Calculated properties

crystal  symmetry  system  functional  longest center-to-vertex distance in the Ce coordination polyhedron [Å]  relative volume change [%]
Gd3CeO4  Amm2  at 15 GPa  DFT (PBE)  2.248  -11.70